Relaxed structures from a DFT study of an As vacancy near the interface of pseudomorphic In0.5Al0.5As on In0.5Ga0.5As(001)

They can include metastable forms and reference structures, such as a clean host or a free molecule. Learned potentials proposed many of the starting structures, and made any amorphous part.

A periodic cell (Al24As95Ga24In48, charge -3), relaxed in HSE06:
191
Lattice="11.8138 0 0 0 11.8138 0 0 0 35.1779" pbc="T T T"
As 4.318 1.445 0.676
As 10.231 1.442 0.675
As 1.608 4.397 0.676
As 7.511 4.411 0.673
As 4.324 7.349 0.675
As 10.229 7.353 0.677
As 1.602 10.316 0.673
As 7.512 10.313 0.675
Ga 2.964 2.93 2.138
Ga 8.869 2.931 2.129
In 0.011 5.879 2.134
In 5.917 5.883 2.142
Ga 2.963 8.839 2.129
Ga 8.87 8.837 2.134
In 0.01 11.789 2.142
In 5.916 11.79 2.136
As 1.589 1.467 3.62
As 7.496 1.468 3.615
As 4.32 4.413 3.621
As 10.225 4.413 3.616
As 1.59 7.373 3.613
As 7.497 7.375 3.619
As 4.318 10.321 3.617
As 10.225 10.32 3.62
In 0 2.945 5.092
In 5.909 2.943 5.092
Ga 2.953 5.901 5.077
Ga 8.861 5.899 5.076
In 0.002 8.849 5.09
In 5.907 8.852 5.091
Ga 2.953 11.806 5.078
Ga 8.86 11.807 5.077
As 4.308 1.473 6.561
As 10.214 1.473 6.56
As 1.581 4.44 6.559
As 7.488 4.439 6.558
As 4.308 7.38 6.56
As 10.215 7.379 6.559
As 1.581 10.346 6.558
As 7.488 10.347 6.559
In 5.898 0.006 8.042
In 11.805 0.006 8.041
Ga 2.943 2.962 8.025
Ga 8.85 2.962 8.024
In 5.898 5.913 8.041
In 11.804 5.913 8.042
Ga 2.944 8.87 8.024
Ga 8.851 8.869 8.025
As 1.57 1.503 9.502
As 7.478 1.503 9.5
As 4.299 4.441 9.503
As 10.204 4.44 9.501
As 1.571 7.412 9.499
As 7.478 7.409 9.501
As 4.298 10.347 9.502
As 10.206 10.346 9.502
Ga 2.935 0.024 10.973
Ga 8.841 0.025 10.971
In 5.888 2.975 10.992
In 11.793 2.977 10.991
Ga 2.933 5.935 10.97
Ga 8.841 5.93 10.973
In 5.888 8.882 10.991
In 11.796 8.882 10.993
As 4.289 1.501 12.446
As 10.195 1.5 12.444
As 1.556 4.482 12.438
As 7.469 4.472 12.445
As 4.289 7.408 12.444
As 10.197 7.406 12.445
As 1.563 10.38 12.445
As 7.469 10.381 12.441
In 5.88 0.036 13.944
In 11.787 0.039 13.943
Ga 2.917 3.001 13.909
Ga 8.831 2.991 13.923
In 5.877 5.943 13.942
Ga 2.926 8.9 13.924
Ga 8.833 8.901 13.916
In 11.784 5.947 13.951
As 7.458 1.536 15.39
As 1.548 1.552 15.378
As 4.269 4.469 15.38
As 10.188 4.461 15.392
As 1.553 7.447 15.394
As 7.462 7.443 15.379
As 4.28 10.377 15.392
As 10.19 10.371 15.384
Ga 2.912 0.076 16.856
Ga 8.831 0.054 16.865
In 5.854 3.007 16.887
In 11.776 3.004 16.91
Ga 2.909 5.955 16.875
Ga 8.818 5.959 16.864
In 5.872 8.904 16.889
In 11.782 8.924 16.905
As 4.261 1.533 18.343
As 10.178 1.516 18.345
As 1.554 4.492 18.348
As 7.429 4.508 18.317
As 4.268 7.432 18.33
As 10.193 7.417 18.321
As 7.46 10.406 18.32
As 1.534 10.467 18.323
In 5.867 0.063 19.831
Al 8.796 3.025 19.781
Al 8.832 8.916 19.777
Al 2.901 8.968 19.753
In 11.793 0.114 19.913
Al 2.894 3.005 19.852
In 11.765 5.949 19.871
In 5.835 5.952 19.865
As 10.126 4.459 21.243
As 1.543 7.544 21.196
As 7.475 7.459 21.23
As 7.449 1.56 21.266
As 4.207 4.506 21.321
As 4.257 10.398 21.256
As 10.18 10.366 21.258
As 1.504 1.65 21.386
Al 8.828 0.048 22.711
Al 2.886 0.069 22.737
Al 8.87 6.015 22.734
In 5.922 8.956 22.724
In 5.835 3.019 22.783
Al 2.833 6.101 22.753
In 11.69 8.825 22.814
In 11.757 3.259 22.998
As 4.38 7.446 24.141
As 4.228 1.531 24.238
As 10.18 1.471 24.164
As 7.531 4.446 24.164
As 1.591 10.322 24.168
As 7.523 10.384 24.182
As 10.347 7.177 24.306
In 1.439 4.915 24.693
Al 8.919 8.769 25.52
In 5.883 0.02 25.634
In 11.805 0.001 25.617
In 5.907 5.891 25.62
Al 2.942 8.789 25.637
Al 8.927 2.991 25.677
Al 2.88 2.982 25.831
As 10.427 4.565 26.838
As 1.569 7.083 26.8
As 7.55 1.443 27.088
As 7.547 7.353 27.068
As 4.316 10.292 27.084
As 10.24 10.25 27.052
As 1.585 1.381 27.197
As 4.431 4.369 27.181
In 0.072 8.637 28.33
In 11.738 2.996 28.44
Al 8.971 5.79 28.401
Al 2.971 5.896 28.454
In 5.937 8.809 28.511
Al 8.904 11.747 28.506
In 6.011 2.894 28.605
Al 2.955 11.711 28.574
As 10.241 7.318 29.943
As 4.326 1.417 30.013
As 10.241 1.435 29.984
As 1.622 4.389 29.954
As 7.608 4.409 30.016
As 4.328 7.335 29.993
As 1.584 10.175 29.954
As 7.531 10.295 29.998
Al 2.959 2.92 31.42
In 0.028 5.859 31.402
In 5.944 5.857 31.417
Al 2.972 8.794 31.444
Al 8.904 8.801 31.407
In 0.029 11.732 31.381
Al 8.907 2.901 31.455
In 5.931 11.765 31.454
As 1.61 1.418 32.895
As 7.526 1.441 32.936
As 4.325 4.391 32.913
As 10.254 4.393 32.931
As 1.61 7.331 32.93
As 7.534 7.347 32.912
As 4.319 10.288 32.929
As 10.233 10.294 32.909
In 0.029 2.902 34.365
In 5.918 2.922 34.373
Al 2.972 5.865 34.371
Al 8.884 5.871 34.366
In 0.016 8.825 34.366
In 5.931 8.817 34.368
Al 2.967 11.78 34.364
Al 8.882 11.772 34.369

A periodic cell (Al24As95Ga24In48, net moment 1 μB), relaxed in HSE06:
191
Lattice="11.8138 0 0 0 11.8138 0 0 0 35.1779" pbc="T T T"
As 4.311 1.441 0.674
As 10.22 1.441 0.679
As 1.6 4.407 0.669
As 7.506 4.418 0.679
As 4.315 7.349 0.679
As 10.218 7.351 0.675
As 1.599 10.323 0.679
As 7.506 10.322 0.672
Ga 2.956 2.932 2.144
Ga 8.864 2.935 2.145
In 0.005 5.883 2.148
Ga 2.958 8.841 2.145
Ga 8.863 8.841 2.143
In 5.911 5.887 2.159
In 0.004 11.794 2.158
In 5.911 11.793 2.153
As 1.588 1.47 3.621
As 7.493 1.47 3.619
As 4.315 4.41 3.62
As 10.224 4.413 3.619
As 1.587 7.375 3.617
As 7.495 7.379 3.621
As 4.316 10.319 3.62
As 10.221 10.318 3.62
In 0 2.946 5.1
In 5.906 2.945 5.1
Ga 2.952 5.899 5.082
Ga 8.86 5.9 5.083
In 0 8.851 5.099
In 5.906 8.853 5.1
Ga 2.953 11.807 5.084
Ga 8.859 11.807 5.083
As 4.31 1.47 6.563
As 10.217 1.47 6.561
As 1.583 4.437 6.562
As 7.49 4.438 6.561
As 4.31 7.376 6.561
As 10.217 7.377 6.562
As 1.583 10.344 6.561
As 7.49 10.344 6.561
In 5.902 0.004 8.042
In 11.809 0.005 8.043
Ga 2.947 2.959 8.027
Ga 8.855 2.959 8.025
In 5.901 5.911 8.042
In 11.809 5.911 8.042
Ga 2.948 8.866 8.024
Ga 8.854 8.866 8.026
As 1.578 1.498 9.507
As 7.486 1.495 9.502
As 4.304 4.436 9.506
As 10.213 4.435 9.504
As 1.578 7.404 9.502
As 7.485 7.403 9.504
As 4.306 10.342 9.504
As 10.212 10.342 9.505
Ga 2.944 0.018 10.967
Ga 8.849 0.018 10.968
In 5.897 2.969 10.982
In 11.804 2.974 10.989
Ga 2.941 5.927 10.968
Ga 8.85 5.923 10.967
In 5.897 8.878 10.987
In 11.804 8.877 10.983
As 4.303 1.493 12.446
As 10.206 1.494 12.447
As 7.481 4.46 12.444
As 4.299 7.402 12.448
As 10.209 7.4 12.444
As 1.575 10.368 12.444
As 7.481 10.37 12.449
As 1.571 4.471 12.452
In 5.892 0.029 13.933
In 11.801 0.029 13.923
Ga 2.941 2.987 13.903
Ga 8.843 2.982 13.911
In 5.891 5.932 13.922
In 11.795 5.945 13.939
Ga 2.937 8.892 13.912
Ga 8.848 8.888 13.908
As 1.57 1.528 15.376
As 7.475 1.523 15.396
As 4.301 4.453 15.387
As 10.198 4.456 15.391
As 1.567 7.441 15.4
As 7.477 7.422 15.38
As 4.292 10.369 15.394
As 10.208 10.363 15.385
Ga 8.849 0.038 16.844
Ga 2.93 0.059 16.847
Ga 2.931 5.94 16.842
In 5.888 2.995 16.886
In 11.798 2.994 16.866
Ga 8.828 5.941 16.852
In 5.889 8.892 16.858
In 11.803 8.926 16.892
As 4.275 1.527 18.35
As 10.205 1.515 18.327
As 1.579 4.473 18.329
As 4.287 7.416 18.317
As 10.203 7.412 18.312
As 7.477 10.386 18.312
As 7.469 4.481 18.359
As 1.56 10.454 18.354
Al 2.934 8.931 19.742
In 5.886 0.045 19.789
Al 2.915 3.005 19.827
Al 8.858 2.992 19.792
In 5.837 5.939 19.833
In 11.782 5.934 19.795
Al 8.841 8.899 19.752
In 11.808 0.135 19.88
As 7.479 1.526 21.25
As 7.489 7.426 21.221
As 1.563 7.477 21.192
As 4.284 10.374 21.241
As 10.189 10.38 21.221
As 10.24 4.427 21.278
As 4.204 4.493 21.341
As 1.548 1.654 21.408
Al 2.9 0.016 22.698
Al 8.852 0.032 22.689
In 5.901 3.031 22.713
Al 8.871 5.947 22.656
In 5.906 8.897 22.692
In 11.762 8.891 22.688
Al 2.827 6.056 22.762
In 0.051 3.227 23.04
As 4.349 1.439 24.14
As 10.299 7.294 24.15
As 7.561 10.307 24.147
As 10.215 1.471 24.158
As 7.557 4.437 24.151
As 4.336 7.404 24.16
As 1.601 10.316 24.159
In 0.363 5.532 25.01
Al 8.905 2.942 25.638
In 5.941 5.895 25.578
Al 2.951 8.815 25.625
Al 8.918 8.784 25.597
In 5.961 11.746 25.638
In 11.784 11.764 25.59
Al 3.213 2.598 25.924
As 10.369 4.48 26.906
As 1.568 7.183 26.885
As 7.529 1.455 27.081
As 4.341 4.405 27.068
As 7.527 7.352 27.069
As 4.317 10.291 27.08
As 10.231 10.269 27.077
As 1.543 1.379 27.156
Al 8.948 5.849 28.441
In 0.029 8.697 28.432
In 11.768 2.989 28.527
Al 2.921 5.872 28.495
In 5.925 8.815 28.545
Al 8.878 11.768 28.527
In 5.94 2.897 28.575
Al 2.966 11.722 28.574
As 4.31 1.423 30.009
As 10.231 1.433 29.985
As 1.609 4.398 29.995
As 7.561 4.415 29.959
As 4.308 7.319 29.97
As 10.23 7.32 29.976
As 1.584 10.217 29.959
As 7.518 10.307 29.998
Al 8.874 2.914 31.443
In 5.932 5.863 31.44
Al 2.964 8.798 31.446
Al 8.88 8.816 31.436
In 0.017 11.747 31.432
Al 2.958 2.917 31.456
In 0.011 5.87 31.469
In 5.922 11.772 31.482
As 1.6 1.432 32.907
As 7.515 1.458 32.926
As 4.325 4.391 32.914
As 10.221 4.386 32.923
As 1.606 7.352 32.933
As 7.515 7.356 32.911
As 4.308 10.285 32.919
As 10.223 10.294 32.915
In 0.007 2.91 34.391
In 5.914 2.926 34.403
Al 2.967 5.873 34.382
Al 8.866 5.876 34.378
In 0.008 8.833 34.4
In 5.916 8.825 34.395
Al 2.959 11.779 34.378
Al 8.871 11.783 34.378

A periodic cell (Al48As191Ga48In96, charge +1), relaxed in HSE06:
383
Lattice="11.8138 11.8138 0 -11.8138 11.8138 0 0 0 35.1779" pbc="T T T"
As -4.314 4.419 0.687
As 1.593 4.42 0.691
As -1.596 7.37 0.689
As 4.307 7.372 0.69
As -10.22 10.326 0.687
As -4.308 10.325 0.686
As 1.593 10.325 0.688
As 7.494 10.325 0.684
As -7.503 13.279 0.69
As -1.595 13.276 0.686
As 4.305 13.273 0.681
As 10.214 13.277 0.688
As -4.314 16.234 0.689
As 1.593 16.221 0.677
As -1.602 19.183 0.683
As 4.313 19.181 0.683
In 0 17.705 2.144
In 0 5.899 2.16
Ga -2.951 8.851 2.163
Ga 2.952 8.852 2.164
In -5.903 11.803 2.154
In 0.001 11.804 2.156
In 5.903 11.804 2.154
Ga -8.86 14.759 2.164
Ga -2.952 14.757 2.16
Ga 2.951 14.753 2.158
Ga 8.859 14.759 2.162
In -5.908 17.712 2.156
In 5.908 17.711 2.156
Ga -2.957 20.664 2.158
Ga 2.955 20.662 2.157
In -0.001 23.619 2.155
As -1.593 4.426 3.626
As 4.316 4.426 3.627
As -4.319 7.376 3.625
As 1.587 7.378 3.629
As -7.497 10.331 3.621
As -1.59 10.333 3.627
As 4.314 10.333 3.627
As 10.22 10.331 3.622
As -10.227 13.283 3.624
As -4.318 13.283 3.624
As 1.588 13.282 3.626
As 7.492 13.283 3.623
As -1.59 16.239 3.622
As 4.314 16.237 3.621
As -4.32 19.19 3.625
As 1.587 19.185 3.617
In 0 2.951 5.093
Ga -2.955 5.905 5.095
Ga 2.953 5.905 5.096
In -5.907 8.857 5.092
In 0 8.859 5.097
In 5.906 8.858 5.093
Ga -8.86 11.81 5.09
Ga -2.953 11.811 5.095
Ga 2.952 11.812 5.097
Ga 8.859 11.81 5.091
In -5.905 14.764 5.092
In 0 14.765 5.093
In 5.905 14.764 5.092
Ga -2.953 17.717 5.092
Ga 2.952 17.716 5.09
In 0 20.668 5.086
As -4.321 4.43 6.561
As 1.587 4.43 6.561
As -1.593 7.385 6.563
As 4.315 7.385 6.563
As -10.226 10.335 6.555
As -4.319 10.337 6.561
As 1.587 10.34 6.566
As 7.495 10.337 6.561
As -7.498 13.29 6.558
As -1.591 13.292 6.562
As 4.314 13.293 6.564
As 10.221 13.29 6.559
As -4.317 16.244 6.561
As 1.588 16.244 6.561
As -1.591 19.198 6.559
As 4.314 19.197 6.557
In 0 0.002 8.023
Ga -2.955 2.957 8.027
Ga 2.953 2.956 8.026
In -5.909 5.911 8.028
In 0 5.911 8.028
In 5.908 5.911 8.028
Ga -8.861 8.863 8.025
Ga -2.955 8.865 8.03
Ga 2.954 8.865 8.031
Ga 8.861 8.864 8.027
In -5.907 11.817 8.027
In 0 11.821 8.034
In 5.907 11.818 8.028
Ga -2.953 14.771 8.03
Ga 2.952 14.773 8.032
In 0 17.724 8.028
As -1.593 4.437 9.495
As 4.315 4.436 9.495
As -4.322 7.391 9.498
As 1.587 7.39 9.497
As -7.5 10.343 9.494
As -1.594 10.346 9.5
As 4.316 10.346 9.5
As 10.223 10.344 9.495
As -10.226 13.296 9.493
As -4.32 13.297 9.497
As 1.587 13.302 9.505
As 7.495 13.297 9.497
As -1.59 16.252 9.499
As 4.314 16.254 9.501
As -4.317 19.205 9.498
As 1.588 19.205 9.495
In 0 2.962 10.959
Ga -2.955 5.916 10.963
Ga 2.954 5.916 10.961
In -5.911 8.871 10.965
In -0.001 8.87 10.963
In 5.91 8.872 10.965
Ga -8.862 11.823 10.96
Ga -2.957 11.824 10.967
Ga 2.955 11.826 10.968
Ga 8.862 11.824 10.962
In -5.908 14.776 10.962
In 0 14.784 10.975
In 5.908 14.778 10.963
Ga -2.952 17.732 10.965
Ga 2.952 17.736 10.967
In 0.001 20.685 10.962
As -4.319 4.443 12.434
As 1.587 4.442 12.43
As -1.594 7.397 12.432
As 4.317 7.396 12.431
As 1.588 10.35 12.433
As -10.226 10.351 12.432
As -4.325 10.351 12.437
As 7.5 10.352 12.435
As -7.501 13.302 12.431
As -1.596 13.305 12.438
As 4.319 13.307 12.437
As 10.223 13.304 12.431
As -4.319 16.256 12.432
As 1.588 16.269 12.444
As -1.589 19.212 12.435
As 4.311 19.215 12.439
In 0.001 0.018 13.897
Ga -2.952 2.969 13.898
Ga 2.95 2.967 13.894
In -5.909 5.923 13.897
In -0.002 5.921 13.894
In 5.908 5.923 13.896
Ga -8.866 8.882 13.907
Ga -2.959 8.875 13.898
Ga 2.956 8.876 13.895
Ga 8.868 8.88 13.901
In -5.916 11.829 13.904
In -0.002 11.828 13.898
In 5.917 11.835 13.901
Ga -2.96 14.784 13.903
Ga 2.959 14.791 13.901
In 0.002 17.753 13.915
As -1.592 4.45 15.368
As 4.314 4.446 15.364
As -4.324 7.402 15.369
As 1.588 7.402 15.363
As -7.51 10.363 15.382
As -1.597 10.354 15.366
As 4.322 10.355 15.362
As 10.23 10.359 15.375
As -10.226 13.311 15.369
As -4.331 13.311 15.375
As 1.587 13.316 15.359
As 7.505 13.313 15.377
As -1.59 16.261 15.369
As 4.322 16.264 15.377
As -4.314 19.216 15.364
As 1.582 19.241 15.393
In -0.003 2.973 16.832
Ga -2.961 5.925 16.83
Ga 2.953 5.926 16.82
In -5.917 8.878 16.835
In -0.004 8.877 16.827
In 5.921 8.888 16.827
Ga -8.874 11.842 16.85
Ga -2.963 11.832 16.828
Ga 2.962 11.848 16.811
Ga 8.876 11.84 16.841
In -5.927 14.785 16.844
In -0.001 14.785 16.836
In 5.923 14.795 16.846
Ga -2.946 17.747 16.827
Ga 2.951 17.746 16.832
In 0.009 20.736 16.876
As -4.296 4.452 18.327
As 1.593 4.454 18.301
As -1.606 7.411 18.298
As 4.317 7.408 18.292
As -4.325 10.359 18.302
As 1.589 10.379 18.271
As 7.512 10.359 18.304
As -7.529 13.327 18.334
As -1.601 13.307 18.301
As 4.319 13.312 18.299
As 10.23 13.325 18.324
As -4.306 16.253 18.296
As 1.599 16.257 18.3
As -1.587 19.222 18.306
As 4.297 19.229 18.309
As -10.239 10.425 18.375
In -0.042 5.892 19.745
In 5.942 5.95 19.738
Al 2.968 8.928 19.709
Al -2.927 2.98 19.797
Al 2.905 2.977 19.792
In -5.923 5.925 19.759
Al -8.873 8.896 19.773
Al -2.973 8.877 19.76
Al 8.884 8.898 19.759
In -5.926 11.829 19.765
In -0.003 11.832 19.761
In 5.923 11.846 19.759
Al -2.952 14.781 19.766
Al 2.956 14.781 19.76
In 0.008 17.737 19.76
In 0.017 0.137 19.881
As 1.543 7.475 21.147
As 4.331 4.433 21.231
As -4.337 7.412 21.22
As -7.534 10.38 21.246
As -1.608 10.351 21.218
As 4.319 10.358 21.218
As 10.231 10.373 21.242
As -4.315 13.299 21.228
As 1.602 13.299 21.223
As 7.514 13.315 21.238
As -1.587 16.251 21.223
As 4.306 16.252 21.229
As -4.282 19.221 21.226
As 1.601 19.212 21.231
As -1.568 4.442 21.292
As 1.548 1.687 21.43
Al 3.219 6.252 22.364
Al -2.973 5.938 22.669
In -5.936 8.876 22.691
In -0.043 8.884 22.72
In 5.958 8.919 22.67
Al -8.907 11.849 22.701
Al -2.955 11.819 22.691
Al 2.955 11.824 22.685
Al 8.892 11.863 22.696
In -5.859 14.796 22.718
In 0.007 14.772 22.691
In 5.907 14.784 22.7
Al -2.92 17.74 22.68
Al 2.951 17.726 22.69
In 0.005 20.687 22.692
In 0.099 3.338 23.07
As -4.28 10.303 24.143
As 1.603 10.334 24.143
As -7.464 13.272 24.149
As -4.295 4.431 24.156
As -1.564 7.319 24.157
As 4.35 7.402 24.161
As -10.211 10.341 24.168
As 7.534 10.373 24.168
As -1.588 13.282 24.151
As 4.304 13.293 24.152
As 10.25 13.356 24.155
As -4.248 16.245 24.156
As 1.603 16.245 24.156
As -1.588 19.206 24.161
As 4.304 19.195 24.16
In 0.098 5.524 25.243
Al -2.922 8.812 25.615
Al 2.907 8.825 25.609
In -5.856 11.756 25.642
In 0.005 11.802 25.62
In 5.878 11.799 25.621
In 11.771 11.791 25.592
Al -2.92 14.748 25.631
Al 8.841 14.737 25.641
Al 2.951 14.762 25.621
In -5.859 17.693 25.594
In 0.007 17.717 25.621
In 5.907 17.705 25.612
Al -2.955 20.67 25.62
Al 2.954 20.665 25.625
Al -8.594 14.423 25.945
As 1.548 7.176 26.882
As -1.569 4.418 27.02
As 4.332 4.427 27.08
As -4.3 7.361 27.073
As -7.496 10.316 27.093
As -1.584 10.302 27.068
As 4.28 10.294 27.064
As 10.206 10.323 27.093
As -4.282 13.268 27.085
As 1.601 13.278 27.08
As 7.477 13.264 27.091
As -1.587 16.236 27.088
As 4.305 16.236 27.082
As -4.315 19.19 27.083
As 1.602 19.191 27.088
As -10.27 13.201 27.164
In 0.017 8.726 28.431
Al -2.927 5.882 28.513
Al 2.905 5.883 28.517
In 5.888 8.846 28.547
Al 2.941 11.779 28.536
Al 8.841 11.798 28.55
Al -2.951 17.708 28.544
Al 2.956 17.708 28.55
In -0.042 2.969 28.568
In -5.89 8.829 28.553
Al -8.846 11.747 28.601
Al -2.929 11.778 28.55
In -5.872 14.725 28.575
In 0.008 14.752 28.553
In 5.891 14.75 28.553
In -0.003 20.657 28.552
As 1.579 10.25 29.937
As -4.291 4.409 29.985
As 1.598 4.407 30.01
As 4.281 7.348 29.977
As -1.588 7.352 29.987
As -10.221 10.296 30.041
As -4.297 10.316 30.008
As 7.493 10.316 30.01
As -7.5 13.267 30.02
As -1.591 13.267 30.006
As 4.292 13.26 30.003
As 10.204 13.265 30.014
As -4.302 16.236 30.016
As 1.603 16.231 30.012
As -1.605 19.182 30.012
As 4.315 19.177 30.014
In 0.01 11.752 31.436
In -0.003 5.889 31.479
In 5.887 5.89 31.468
Al -2.938 8.835 31.464
Al 2.94 8.832 31.454
In -5.892 11.787 31.485
In 5.897 11.797 31.477
Al -8.861 14.748 31.482
Al -2.946 14.742 31.477
Al 2.951 14.742 31.472
Al 8.854 14.75 31.475
In -0.001 17.704 31.476
In 5.924 17.694 31.465
Al 2.963 20.641 31.493
Al -2.963 20.657 31.476
In -0.005 23.612 31.485
As -1.602 4.411 32.937
As 4.303 4.414 32.941
As -4.298 7.363 32.929
As 1.598 7.365 32.936
As -7.502 10.32 32.943
As -1.595 10.315 32.93
As 4.293 10.311 32.922
As 10.206 10.32 32.939
As 1.592 13.249 32.913
As -10.216 13.274 32.942
As -4.303 13.275 32.941
As 7.5 13.273 32.936
As -1.601 16.227 32.936
As 4.312 16.224 32.928
As -4.321 19.178 32.93
As 1.597 19.174 32.946
In -0.002 2.941 34.408
Al -2.951 5.892 34.405
Al 2.95 5.894 34.409
In -5.897 8.84 34.401
In 0.001 8.844 34.405
In 5.897 8.846 34.399
Al -8.858 11.799 34.408
Al -2.946 11.795 34.402
Al 2.949 11.792 34.396
Al 8.855 11.8 34.405
In 0.002 14.736 34.388
In -5.905 14.753 34.406
In 5.905 14.752 34.405
Al -2.96 17.705 34.4
Al 2.959 17.697 34.403
In -0.002 20.66 34.404
